Relaxed structures from a DFT study of interstitial H in amorphous In-Sn oxide (In:Sn = 1:1)

They can include metastable forms and reference structures, such as a clean host or a free molecule. Learned potentials proposed many of the starting structures, and made any amorphous part.

A periodic cell (HIn28O98Sn28, charge +1), relaxed in r2SCAN:
155
Lattice="12.5874 0 0 0 12.5874 0 0 0 12.5874" pbc="T T T"
O 7.79 7.191 0.059
O 8.044 4.294 0.163
O 5.907 9.332 0.161
O 1.81 7.702 0.275
H 0.103 9.27 0.264
In 9.437 5.863 0.417
O 3.357 10.152 0.491
O 11.022 7.374 0.558
O 2.268 4.401 0.676
In 8.34 -0.001 0.761
O 6.69 1.424 0.816
O 9.647 1.856 0.825
O 9.61 9.582 0.769
O 0.103 10.071 0.819
O 10.522 12.056 0.809
O 0.335 0.329 1.1
O 4.113 6.927 1.297
In 7.764 8.899 1.312
O 0.008 2.848 1.384
In 6.372 3.557 1.389
Sn 5.174 10.812 1.391
O 0.269 5.517 1.642
Sn 2.22 6.271 1.635
In 2.327 0.08 1.676
In 1.989 9.429 1.863
O 7.155 10.947 1.862
Sn 11.222 1.089 1.966
In 10.716 10.42 2.335
O 4.322 12.239 2.432
Sn 1.627 3.413 2.477
O 9.725 5.968 2.532
In 11.616 6.91 2.541
O 2.714 1.823 2.644
O 6.098 5.424 2.618
O 8.895 0.253 2.796
O 4.312 9.426 2.827
O 7.991 3.698 2.858
In 5.264 7.489 2.928
O 7.336 7.748 2.991
O 1.551 7.781 2.981
O 1.881 11.135 3.039
O 5.062 3.155 3.163
O 2.564 5.079 3.261
O 11.567 12.065 3.266
Sn 7.973 5.776 3.387
O 10.652 2.151 3.58
Sn 8.55 2.007 3.661
O 11.603 8.757 3.671
O 9.172 9.941 3.734
In 4.558 1.262 3.786
In 7.699 11.494 3.995
O 6.646 0.918 4.14
O 0.858 3.408 4.329
O 12.586 6.211 4.499
In 3.767 10.756 4.522
Sn 5.321 4.541 4.565
O 4.603 6.516 4.634
In 0.353 11.491 4.652
O 5.96 10.687 4.752
Sn 0.775 8.147 4.889
O 3.356 0.149 5.114
O 7.134 5.424 5.127
Sn 1.711 5.093 5.178
In 11.844 2.478 5.312
Sn 10.062 9.065 5.335
O 1.541 9.913 5.287
O 8.301 2.516 5.496
O 9.399 7.085 5.461
O 0.409 0.746 5.633
O 10.576 4.061 5.744
O 3.472 4.261 5.71
O 2.224 7.021 5.837
O 11.139 10.787 5.802
O 8.545 12.394 5.811
O 5.728 3.155 6.082
In 11.15 5.936 6.126
In 6.86 1.221 6.291
O 11.82 8.04 6.256
Sn 4.242 7.472 6.378
O 4.014 9.589 6.358
O 6.173 8.041 6.53
O 8.587 9.641 6.628
In 6.277 10.172 6.726
In 2.102 0.884 6.77
O 0.589 4.547 6.766
In 7.697 6.648 6.811
Sn 10.176 12.145 6.93
O 10.662 1.59 7.123
In 9.263 3.25 7.099
O 5.752 12.285 7.204
O 3.816 1.789 7.518
Sn 4.39 3.715 7.49
O 5.042 5.755 7.524
O 8.015 4.764 7.739
O 2.698 11.979 8.114
O 7.832 2.019 8.246
In 2.963 9.846 8.238
O 10.853 6.178 8.252
In 12.222 7.76 8.334
O 3.701 7.859 8.299
O 0.938 9.445 8.34
O 11.777 12.119 8.322
O 1.11 2.021 8.53
O 10.717 9.368 8.503
O 9.053 11.745 8.597
Sn 4.498 0.244 8.678
Sn 1.033 4.256 8.719
O 8.145 7.598 8.656
Sn 8.737 9.58 8.662
O 6.821 10.155 8.812
O 3.006 4.325 8.851
O 1.1 6.351 8.924
In 11.611 1.532 9.119
O 11.739 3.708 9.218
O 5.344 3.472 9.269
Sn 7.264 3.852 9.382
Sn 4.851 6.608 9.358
Sn 12.173 10.48 9.393
Sn 8.18 0.593 9.746
O 4.283 10.95 9.777
O 6.145 0.315 9.882
O 9.127 4.148 10.107
Sn 10.821 5.285 10.069
O 6.57 5.657 10.126
O 3.874 1.415 10.335
O 9.854 1.497 10.387
O 5.732 8.073 10.489
O 12.175 8.463 10.541
In 1.783 1.37 10.572
Sn 7.686 7.293 10.622
O 2.855 8.946 10.695
O 8.634 9.171 10.735
O 0.99 11.174 10.735
In 1.413 7.303 10.808
In 6.322 10.627 10.785
O 7.376 2.319 10.9
O 1.512 3.461 10.94
In 3.65 3.974 10.941
O 3.646 6.147 10.915
O 9.732 6.759 10.929
O 12.389 0.991 11.021
O 10.974 10.706 11.043
O 12.578 5.718 11.159
Sn 2.937 10.929 11.284
O 7.958 11.954 11.391
Sn 5.59 1.304 11.685
Sn 10.458 8.721 11.693
Sn 9.203 2.92 11.802
O 10.784 4.243 12.089
In 4.236 8.03 12.119
Sn 12.154 11.91 12.15
O 2.524 0.092 12.176
O 5.181 11.892 12.191
O 4.92 3.127 12.33
Sn 0.248 4.265 12.506

A periodic cell (HIn28O98Sn28, charge +1), relaxed in HSE06:
155
Lattice="12.5874 0 0 0 12.5874 0 0 0 12.5874" pbc="T T T"
O 7.784 7.191 0.016
O 5.881 9.342 0.141
O 8.046 4.279 0.165
O 1.704 7.71 0.336
In 9.419 5.859 0.393
H 0.052 9.239 0.358
O 3.321 10.225 0.537
O 10.975 7.375 0.575
O 2.225 4.43 0.731
In 8.334 12.584 0.744
O 6.689 1.424 0.78
O 9.655 1.834 0.789
O 9.591 9.573 0.773
O 10.517 12.046 0.811
O 0.056 10.059 0.876
O 0.325 0.335 1.088
O 4.054 6.965 1.305
In 7.737 8.894 1.268
O 0.009 2.857 1.407
In 6.352 3.534 1.368
Sn 5.167 10.818 1.377
In 2.329 0.075 1.652
O 0.224 5.538 1.676
Sn 2.167 6.292 1.674
O 7.145 10.937 1.846
In 1.967 9.437 1.867
Sn 11.208 1.071 1.954
In 10.7 10.406 2.337
O 4.332 12.259 2.404
Sn 1.623 3.413 2.501
O 9.676 5.946 2.516
O 2.701 1.821 2.622
O 6.058 5.404 2.575
In 11.55 6.896 2.564
O 8.867 0.254 2.778
O 7.953 3.666 2.839
O 4.364 9.451 2.831
In 5.236 7.488 2.919
O 7.303 7.719 2.922
O 1.605 7.809 3.027
O 1.894 11.147 3.039
O 5.056 3.156 3.179
O 11.569 12.05 3.25
O 2.532 5.088 3.279
Sn 7.913 5.745 3.312
O 10.631 2.124 3.565
Sn 8.526 1.992 3.652
O 11.591 8.726 3.682
In 4.557 1.262 3.759
O 9.188 9.943 3.762
In 7.714 11.487 3.993
O 6.643 0.923 4.141
O 0.861 3.41 4.356
O 0.003 6.216 4.519
In 3.807 10.773 4.503
Sn 5.317 4.538 4.573
O 4.628 6.515 4.635
In 0.352 11.495 4.64
O 5.99 10.708 4.778
Sn 0.779 8.143 4.897
O 3.387 0.154 5.098
O 7.139 5.44 5.08
Sn 1.714 5.102 5.193
In 11.833 2.451 5.277
O 1.503 9.918 5.291
Sn 10.085 9.074 5.361
O 8.299 2.513 5.479
O 9.445 7.112 5.528
O 0.435 0.75 5.615
O 3.476 4.269 5.71
O 10.632 4.048 5.792
O 2.246 7.027 5.831
O 11.134 10.802 5.807
O 8.552 12.406 5.804
O 5.736 3.18 6.091
In 11.177 5.937 6.159
In 6.861 1.216 6.281
O 11.856 8.041 6.282
O 4.018 9.58 6.31
Sn 4.252 7.474 6.374
O 6.182 8.033 6.54
O 8.606 9.669 6.641
In 2.12 0.897 6.746
In 6.301 10.165 6.731
O 0.622 4.619 6.803
In 7.722 6.65 6.788
Sn 10.164 12.139 6.939
O 10.666 1.569 7.117
In 9.266 3.232 7.073
O 5.761 12.293 7.218
O 3.821 1.796 7.509
Sn 4.388 3.72 7.486
O 4.997 5.767 7.526
O 8.041 4.762 7.712
O 2.72 11.984 8.059
O 7.842 2.024 8.235
In 2.954 9.874 8.156
O 10.908 6.169 8.282
O 3.738 7.911 8.291
O 11.758 12.106 8.338
In 12.25 7.762 8.357
O 0.957 9.449 8.402
O 1.117 2.026 8.543
O 10.728 9.374 8.507
O 8.171 7.608 8.633
O 9.04 11.754 8.595
Sn 4.491 0.25 8.669
Sn 1.041 4.279 8.738
Sn 8.752 9.582 8.665
O 6.834 10.147 8.815
O 3.004 4.296 8.852
O 1.122 6.365 8.996
In 11.63 1.528 9.111
O 5.363 3.49 9.245
O 11.774 3.707 9.255
Sn 4.864 6.632 9.343
Sn 7.282 3.86 9.353
Sn 12.162 10.48 9.411
Sn 8.185 0.608 9.739
O 4.236 10.949 9.772
O 6.146 0.314 9.869
O 9.133 4.152 10.104
Sn 10.837 5.274 10.087
O 6.598 5.67 10.064
O 3.881 1.407 10.319
O 9.855 1.514 10.366
O 5.764 8.06 10.474
In 1.789 1.4 10.591
Sn 7.709 7.288 10.585
O 12.147 8.447 10.551
O 8.662 9.153 10.719
O 2.889 8.898 10.801
In 6.298 10.666 10.755
O 0.974 11.09 10.791
O 7.379 2.323 10.874
In 3.68 3.973 10.905
O 3.718 6.125 10.911
O 9.735 6.742 10.925
In 1.377 7.331 10.873
O 12.408 0.93 10.985
O 1.542 3.468 10.985
O 10.976 10.69 11.06
O 12.572 5.71 11.194
Sn 2.921 10.899 11.295
O 7.949 11.968 11.375
Sn 5.593 1.3 11.66
Sn 10.447 8.713 11.702
Sn 9.201 2.921 11.789
O 2.512 0.084 12.149
O 10.78 4.235 12.094
In 4.299 7.981 12.106
O 5.188 11.896 12.176
Sn 12.151 11.893 12.158
O 4.915 3.111 12.307
Sn 0.242 4.277 12.543

A periodic cell (HIn28O98Sn28, charge +1), relaxed in r2SCAN:
155
Lattice="12.5874 0 0 0 12.5874 0 0 0 12.5874" pbc="T T T"
O 7.986 4.279 0.133
O 7.708 7.199 0.058
O 1.738 7.699 0.21
O 5.831 9.305 0.189
In 9.373 5.859 0.409
O 2.197 4.385 0.698
O 10.79 7.476 0.676
O 12.223 10.046 0.708
O 3.094 10.444 0.692
O 10.514 12.204 0.749
O 6.611 1.348 0.782
O 9.453 9.839 0.779
In 8.312 12.506 0.753
O 9.528 1.912 0.936
O 0.373 0.357 1.097
O 4.071 6.847 1.299
In 7.741 8.893 1.32
O 12.567 2.871 1.441
In 6.314 3.513 1.362
Sn 5.089 10.737 1.439
O 0.188 5.602 1.557
Sn 2.146 6.304 1.615
In 1.473 9.432 1.556
In 2.339 12.549 1.682
Sn 11.237 1.159 1.926
O 7.072 10.93 1.861
In 10.682 10.535 2.336
Sn 1.668 3.368 2.493
O 9.734 5.827 2.534
O 4.304 12.168 2.534
O 6.071 5.395 2.607
In 11.542 6.914 2.579
O 2.689 1.743 2.654
O 8.856 0.181 2.792
O 7.893 3.651 2.85
In 5.26 7.444 2.912
O 1.517 7.848 2.909
O 4.445 9.377 2.865
O 7.355 7.693 2.974
O 1.739 10.995 2.997
O 4.999 3.14 3.155
O 2.521 5.098 3.233
O 11.546 12.166 3.272
Sn 7.961 5.727 3.35
O 10.604 2.185 3.541
Sn 8.522 1.965 3.601
O 11.617 8.769 3.709
O 9.185 9.925 3.74
In 4.535 1.24 3.807
In 7.682 11.457 3.987
O 6.629 0.913 4.134
O 0.871 3.404 4.356
Sn 5.349 4.523 4.55
O 0.021 6.226 4.468
In 3.764 10.703 4.465
O 4.645 6.496 4.645
In 0.369 11.492 4.607
O 5.985 10.667 4.792
Sn 0.814 8.18 4.856
O 3.312 0.092 5.092
O 7.171 5.423 5.117
In 11.804 2.436 5.244
Sn 1.727 5.116 5.155
Sn 10.115 9.067 5.332
O 1.542 9.939 5.399
O 8.347 2.471 5.456
O 9.479 7.087 5.474
O 0.384 0.748 5.602
O 3.474 4.243 5.672
O 10.637 4.044 5.793
O 2.265 7.04 5.796
O 11.176 10.796 5.766
O 8.543 12.346 5.827
O 5.763 3.165 6.076
In 11.224 5.929 6.129
In 6.893 1.198 6.273
O 11.916 8.021 6.297
O 4.058 9.556 6.294
Sn 4.27 7.466 6.372
O 6.205 8.018 6.643
In 2.084 0.896 6.712
O 8.665 9.635 6.657
In 6.381 10.159 6.737
O 0.623 4.733 6.806
In 7.783 6.656 6.8
Sn 10.206 12.123 6.914
O 10.657 1.56 7.142
In 9.263 3.223 7.075
O 5.761 12.274 7.179
O 3.813 1.798 7.447
Sn 4.392 3.723 7.45
O 5.026 5.756 7.492
O 8.05 4.758 7.73
In 3.008 9.924 8.092
O 2.66 12.007 8.053
O 7.822 1.993 8.234
O 10.874 6.143 8.259
O 3.723 7.902 8.316
O 11.89 12.116 8.275
In 12.178 7.748 8.389
O 10.849 9.445 8.422
O 1.112 2.031 8.499
Sn 4.491 0.256 8.615
O 8.28 7.613 8.64
O 9.139 11.753 8.615
Sn 1.047 4.157 8.683
O 1.111 9.284 8.659
Sn 8.865 9.59 8.704
O 2.998 4.336 8.792
O 6.941 10.175 8.807
In 11.583 1.49 9.136
O 5.333 3.505 9.244
O 11.745 3.676 9.203
O 1.056 6.338 9.219
Sn 4.996 6.689 9.292
Sn 7.258 3.831 9.355
Sn 12.264 10.525 9.414
O 4.272 10.982 9.67
Sn 8.165 0.555 9.75
O 6.126 0.294 9.859
O 9.126 3.963 10.049
Sn 10.707 5.183 10.027
O 6.662 5.693 10.053
O 3.883 1.439 10.249
H 0.456 5.905 10.365
O 5.89 8.139 10.445
O 9.842 1.409 10.46
In 1.804 1.444 10.588
Sn 7.823 7.311 10.611
O 12.126 8.506 10.575
In 1.541 7.831 10.716
O 8.867 9.122 10.749
In 6.275 10.567 10.728
O 7.336 2.285 10.89
O 1.501 3.559 10.896
In 3.705 4.025 10.852
O 3.836 6.161 10.858
O 3.185 9.047 10.927
O 1.087 11.101 10.851
O 12.435 0.982 10.993
O 9.674 6.555 10.974
O 10.982 10.861 10.952
O 12.411 5.751 11.182
Sn 3.099 11.071 11.361
O 7.888 11.894 11.38
Sn 5.545 1.283 11.642
Sn 9.154 2.865 11.835
Sn 10.655 9.002 11.94
O 10.772 4.153 12.082
In 4.446 7.844 12.126
O 5.073 11.793 12.136
O 2.599 0.275 12.174
Sn 12.181 11.917 12.175
O 4.883 3.118 12.291
Sn 0.207 4.262 12.53

A periodic cell (HIn28O98Sn28, charge +1), relaxed in HSE06:
155
Lattice="12.5874 0 0 0 12.5874 0 0 0 12.5874" pbc="T T T"
O 7.709 7.202 0.025
O 7.994 4.268 0.137
O 1.683 7.707 0.234
O 5.822 9.32 0.174
In 9.362 5.864 0.385
O 2.165 4.415 0.724
O 10.784 7.462 0.658
O 12.213 10.048 0.725
O 3.102 10.43 0.695
O 6.608 1.357 0.758
O 9.452 9.801 0.799
O 10.499 12.184 0.76
In 8.301 12.521 0.751
O 9.539 1.894 0.897
O 0.345 0.381 1.086
O 4.032 6.898 1.301
In 7.713 8.891 1.283
In 6.31 3.499 1.35
Sn 5.083 10.745 1.431
O 12.564 2.886 1.453
O 0.163 5.619 1.572
Sn 2.116 6.324 1.629
In 1.468 9.448 1.567
In 2.321 12.574 1.678
Sn 11.213 1.147 1.921
O 7.063 10.929 1.855
In 10.664 10.528 2.339
Sn 1.653 3.385 2.503
O 9.689 5.851 2.515
O 4.297 12.185 2.501
O 2.683 1.769 2.634
O 6.041 5.38 2.58
In 11.505 6.913 2.579
O 8.824 0.202 2.785
O 7.882 3.635 2.835
In 5.231 7.446 2.91
O 7.316 7.679 2.918
O 1.515 7.867 2.916
O 4.477 9.406 2.885
O 1.708 11.03 2.964
O 5.012 3.139 3.172
O 2.493 5.114 3.238
Sn 7.913 5.716 3.294
O 11.533 12.155 3.262
O 10.591 2.165 3.541
Sn 8.506 1.966 3.613
O 11.596 8.739 3.721
In 4.54 1.239 3.776
O 9.195 9.94 3.771
In 7.691 11.459 3.991
O 6.624 0.917 4.147
O 0.872 3.414 4.366
O 0.02 6.225 4.484
In 3.816 10.711 4.486
Sn 5.349 4.521 4.56
O 4.667 6.497 4.65
In 0.359 11.493 4.592
O 6.012 10.681 4.831
Sn 0.809 8.171 4.855
O 3.347 0.092 5.073
O 7.175 5.434 5.079
In 11.813 2.421 5.226
Sn 1.729 5.123 5.165
Sn 10.126 9.076 5.352
O 1.522 9.937 5.351
O 8.333 2.48 5.455
O 9.503 7.112 5.532
O 0.421 0.752 5.582
O 3.477 4.256 5.674
O 10.691 4.027 5.843
O 2.282 7.045 5.774
O 11.17 10.806 5.776
O 8.55 12.365 5.823
O 5.76 3.181 6.085
In 11.235 5.931 6.148
In 6.89 1.194 6.274
O 11.94 8.019 6.312
O 4.048 9.543 6.293
Sn 4.278 7.465 6.374
O 6.214 8.011 6.64
In 2.112 0.88 6.695
O 8.686 9.669 6.677
O 0.663 4.763 6.835
In 7.791 6.65 6.79
In 6.408 10.149 6.757
Sn 10.189 12.113 6.926
O 10.66 1.536 7.137
In 9.274 3.203 7.062
O 5.774 12.28 7.204
Sn 4.387 3.723 7.45
O 3.812 1.798 7.453
O 5.004 5.758 7.497
O 8.073 4.748 7.707
O 2.695 11.991 8.017
In 3.012 9.912 8.098
O 7.832 1.993 8.23
O 10.92 6.137 8.277
O 3.754 7.91 8.312
O 11.866 12.101 8.292
In 12.2 7.752 8.4
O 10.856 9.44 8.44
O 1.119 2.027 8.512
Sn 4.488 0.253 8.619
O 8.288 7.623 8.626
O 9.123 11.756 8.62
Sn 1.054 4.145 8.695
O 1.109 9.305 8.67
Sn 8.878 9.588 8.716
O 2.998 4.313 8.803
O 6.95 10.162 8.826
In 11.596 1.479 9.129
O 5.349 3.512 9.226
O 11.765 3.667 9.218
Sn 7.272 3.832 9.328
O 1.075 6.36 9.264
Sn 5.008 6.685 9.288
Sn 12.257 10.523 9.43
O 4.25 10.985 9.688
Sn 8.17 0.568 9.751
O 6.129 0.297 9.857
O 9.13 3.96 10.038
Sn 10.719 5.168 10.027
O 6.689 5.696 10.004
O 3.881 1.413 10.255
O 9.843 1.421 10.443
H 0.464 5.91 10.371
O 5.9 8.118 10.438
In 1.803 1.455 10.608
Sn 7.832 7.307 10.586
O 12.113 8.505 10.585
O 8.895 9.1 10.745
In 6.263 10.605 10.72
In 3.718 4.023 10.84
In 1.511 7.859 10.757
O 7.342 2.289 10.874
O 1.519 3.551 10.924
O 3.896 6.136 10.862
O 3.181 9.028 10.949
O 1.077 11.053 10.883
O 12.448 0.928 10.964
O 9.66 6.522 10.955
O 10.986 10.849 10.969
O 12.408 5.722 11.176
Sn 3.087 11.056 11.375
O 7.88 11.913 11.38
Sn 5.551 1.284 11.626
Sn 9.155 2.872 11.819
Sn 10.655 9.001 11.951
O 10.771 4.146 12.08
In 4.471 7.835 12.111
O 5.065 11.805 12.132
O 2.571 0.25 12.171
Sn 12.174 11.905 12.187
O 4.881 3.106 12.274
Sn 0.196 4.276 12.551

A periodic cell (HIn28O98Sn28, charge -1), relaxed in r2SCAN:
155
Lattice="12.5874 0 0 0 12.5874 0 0 0 12.5874" pbc="T T T"
O 7.947 4.184 0
In 9.247 5.84 0.146
O 5.85 9.4 0.072
O 1.78 7.66 0.214
O 3.22 10.078 0.547
O 2.327 4.5 0.574
O 10.793 7.291 0.55
O 12.271 10.015 0.551
O 6.621 1.384 0.824
O 9.524 9.6 0.815
O 10.424 12.038 0.803
In 8.283 12.568 0.788
O 9.614 1.863 0.859
O 0.228 0.341 1.163
O 4.209 6.888 1.21
In 7.679 8.883 1.205
O 0.101 2.909 1.284
In 6.417 3.503 1.405
Sn 5.109 10.78 1.419
O 0.321 5.596 1.599
Sn 2.311 6.322 1.639
In 1.405 9.361 1.601
In 2.238 0.03 1.74
H 9.17 5.557 1.869
O 7.126 10.941 1.876
Sn 11.089 0.983 2.046
In 10.762 10.329 2.321
Sn 1.692 3.412 2.387
O 2.789 1.822 2.531
In 11.494 6.804 2.478
O 4.247 12.153 2.531
O 6.158 5.371 2.611
O 8.908 0.266 2.816
O 8.05 3.621 2.849
In 5.332 7.434 2.886
O 7.425 7.697 2.89
O 4.601 9.417 2.874
O 1.723 10.996 2.906
O 2.006 7.86 2.967
O 5.11 3.117 3.183
O 2.638 5.041 3.198
O 12.069 8.747 3.18
Sn 8.103 5.736 3.309
O 11.498 11.992 3.316
O 10.688 2.139 3.653
In 4.578 1.231 3.801
Sn 8.584 1.982 3.79
O 10.056 6.114 3.772
O 9.306 9.905 3.863
In 7.75 11.464 4.026
O 6.686 0.934 4.195
O 0.902 3.398 4.219
O 0.159 6.186 4.481
In 3.794 10.699 4.48
Sn 5.419 4.538 4.555
O 4.679 6.517 4.622
In 0.372 11.456 4.63
Sn 0.904 8.127 4.704
O 5.999 10.779 4.838
O 3.303 0.108 5.065
Sn 1.777 5.04 5.15
O 7.22 5.457 5.075
O 1.599 9.903 5.26
In 11.967 2.539 5.365
O 0.414 0.726 5.609
O 8.335 2.669 5.565
Sn 9.992 9.223 5.634
O 3.575 4.288 5.671
In 10.893 6.083 5.747
O 8.674 12.572 5.722
O 2.265 6.999 5.827
O 11.185 10.86 5.874
O 10.78 4.094 5.959
O 9.266 7.398 5.956
O 11.826 8.111 5.997
O 5.76 3.149 6.09
In 6.917 1.287 6.345
Sn 4.239 7.487 6.35
O 4.013 9.607 6.38
O 6.144 8.091 6.535
O 0.942 4.101 6.731
O 8.488 9.977 6.733
In 2.079 0.861 6.769
In 6.245 10.218 6.804
In 7.548 6.607 6.877
Sn 10.2 12.229 6.964
O 10.726 1.625 7.184
In 9.362 3.3 7.198
O 5.777 12.348 7.248
O 3.766 1.799 7.495
Sn 4.406 3.708 7.49
O 5.091 5.755 7.508
O 8.004 4.761 7.758
O 10.869 6.147 8.103
In 12.207 7.714 8.116
O 2.724 11.942 8.061
O 7.905 1.972 8.248
O 3.656 7.814 8.276
O 0.918 9.386 8.287
O 10.701 9.379 8.297
In 2.953 9.818 8.277
O 11.807 12.121 8.334
O 1.144 1.943 8.623
O 8.059 7.697 8.632
O 9.078 11.787 8.626
Sn 4.465 0.273 8.683
Sn 1.111 4.187 8.716
Sn 8.744 9.648 8.745
O 1.061 6.301 8.844
O 6.814 10.204 8.908
O 3.105 4.365 8.957
In 11.628 1.513 9.18
O 5.424 3.275 9.163
O 11.786 3.693 9.182
Sn 12.158 10.433 9.347
Sn 7.265 3.825 9.393
Sn 4.772 6.549 9.355
Sn 8.149 0.572 9.775
O 4.222 10.963 9.816
O 6.101 0.289 9.911
Sn 10.804 5.281 9.928
O 9.196 3.972 9.972
O 6.524 5.632 10.087
O 3.828 1.351 10.369
O 9.865 1.387 10.443
O 5.643 8.045 10.443
O 12.091 8.476 10.439
Sn 7.628 7.344 10.547
In 1.757 1.366 10.647
O 2.774 8.971 10.642
In 1.333 7.337 10.726
O 0.965 11.206 10.682
O 9.585 6.596 10.793
O 8.773 9.126 10.761
In 6.217 10.687 10.822
O 7.376 2.247 10.895
O 1.449 3.486 10.934
O 3.549 6.214 10.928
O 10.903 10.8 10.916
O 12.365 1.025 11.103
O 12.503 5.777 11.117
In 3.487 4.108 11.216
Sn 2.88 10.934 11.336
O 7.901 11.925 11.418
Sn 5.542 1.317 11.676
Sn 9.241 2.85 11.772
Sn 10.636 8.903 11.851
O 10.758 4.22 12.03
In 4.161 8.074 12.095
O 2.421 0.073 12.249
O 5.058 11.92 12.245
Sn 12.083 11.903 12.158
O 4.908 3.14 12.329
Sn 0.192 4.347 12.479
O 7.604 7.187 12.543

A periodic cell (HIn28O98Sn28, charge -1), relaxed in HSE06:
155
Lattice="12.5874 0 0 0 12.5874 0 0 0 12.5874" pbc="T T T"
O 7.962 4.167 0.009
In 9.235 5.833 0.13
O 5.842 9.425 0.052
O 1.762 7.674 0.218
O 10.783 7.276 0.532
O 3.227 10.091 0.54
O 2.336 4.553 0.587
O 12.26 10.015 0.576
O 6.616 1.405 0.802
O 9.61 1.825 0.827
O 9.519 9.551 0.837
O 10.389 11.994 0.809
In 8.255 12.571 0.777
O 0.17 0.369 1.171
O 4.185 6.94 1.224
In 7.655 8.882 1.173
O 0.156 2.945 1.27
In 6.419 3.51 1.396
Sn 5.1 10.797 1.405
O 0.311 5.625 1.599
Sn 2.291 6.352 1.644
In 1.419 9.386 1.589
In 2.202 0.062 1.735
H 9.153 5.597 1.863
O 7.114 10.947 1.867
Sn 11.015 0.911 2.066
In 10.748 10.282 2.333
Sn 1.7 3.441 2.396
O 2.78 1.842 2.52
In 11.462 6.801 2.465
O 4.231 12.164 2.51
O 6.151 5.371 2.61
O 8.89 0.281 2.811
O 8.045 3.627 2.842
In 5.321 7.446 2.892
O 7.403 7.697 2.854
O 4.619 9.447 2.881
O 1.67 11.03 2.87
O 1.965 7.885 2.956
O 5.12 3.125 3.186
O 2.613 5.071 3.201
O 12.013 8.711 3.213
Sn 8.086 5.747 3.297
O 11.465 11.946 3.322
O 10.67 2.11 3.642
In 4.584 1.237 3.764
Sn 8.556 1.993 3.775
O 10.045 6.085 3.764
O 9.302 9.905 3.896
In 7.768 11.463 4.037
O 6.686 0.936 4.193
O 0.911 3.413 4.229
O 0.163 6.186 4.51
In 3.867 10.718 4.5
Sn 5.423 4.542 4.558
O 4.702 6.528 4.628
In 0.355 11.45 4.623
Sn 0.887 8.125 4.703
O 6.04 10.772 4.871
O 3.351 0.11 5.053
O 7.218 5.465 5.062
Sn 1.784 5.052 5.163
O 1.569 9.902 5.23
In 11.965 2.522 5.325
O 0.451 0.731 5.581
O 8.339 2.643 5.557
O 3.586 4.304 5.664
In 10.9 6.07 5.735
Sn 10.002 9.221 5.652
O 2.282 7.011 5.804
O 8.656 12.547 5.752
O 9.287 7.391 5.949
O 11.168 10.868 5.894
O 10.815 4.079 5.971
O 11.828 8.108 6.016
O 5.756 3.152 6.081
In 6.911 1.28 6.343
Sn 4.245 7.486 6.354
O 4.018 9.598 6.367
O 6.146 8.079 6.563
In 2.103 0.849 6.75
O 0.983 4.134 6.753
O 8.504 9.95 6.764
In 6.274 10.205 6.829
In 7.575 6.613 6.871
Sn 10.183 12.22 6.988
O 10.735 1.604 7.178
In 9.372 3.278 7.17
O 5.78 12.347 7.263
O 3.761 1.8 7.492
Sn 4.404 3.706 7.484
O 5.055 5.753 7.517
O 8.038 4.758 7.735
O 2.75 11.936 8.031
O 10.903 6.139 8.114
In 12.217 7.713 8.126
O 7.929 1.964 8.235
O 3.68 7.834 8.274
O 0.921 9.386 8.321
O 10.709 9.376 8.324
In 2.951 9.82 8.258
O 11.785 12.108 8.357
O 1.152 1.943 8.639
O 8.069 7.7 8.631
O 9.065 11.782 8.639
Sn 4.463 0.282 8.682
Sn 1.129 4.196 8.727
Sn 8.757 9.642 8.77
O 1.075 6.311 8.875
O 6.825 10.191 8.931
O 3.116 4.333 8.981
O 5.467 3.245 9.102
In 11.646 1.51 9.175
O 11.818 3.694 9.202
Sn 7.285 3.824 9.36
Sn 4.778 6.551 9.351
Sn 12.152 10.428 9.368
Sn 8.155 0.585 9.773
O 4.199 10.973 9.827
O 6.104 0.301 9.904
Sn 10.81 5.267 9.926
O 9.202 3.962 9.966
O 6.538 5.624 10.045
O 3.826 1.324 10.37
O 9.869 1.398 10.429
O 5.656 8.016 10.443
Sn 7.636 7.327 10.531
O 12.081 8.474 10.46
In 1.76 1.39 10.662
In 1.315 7.357 10.744
O 2.785 8.962 10.665
O 0.948 11.157 10.718
O 9.566 6.55 10.777
O 8.804 9.094 10.763
In 6.201 10.73 10.815
O 7.382 2.254 10.877
O 3.577 6.218 10.926
O 10.906 10.789 10.938
O 1.46 3.491 10.969
O 12.379 0.98 11.08
O 12.498 5.773 11.117
In 3.466 4.146 11.263
Sn 2.861 10.927 11.336
O 7.894 11.94 11.408
Sn 5.546 1.333 11.656
Sn 9.248 2.848 11.762
Sn 10.637 8.904 11.866
O 10.76 4.212 12.032
In 4.178 8.076 12.081
O 2.391 0.06 12.25
O 5.069 11.948 12.247
Sn 12.067 11.898 12.174
O 4.908 3.148 12.305
Sn 0.189 4.372 12.489
O 7.602 7.186 12.519
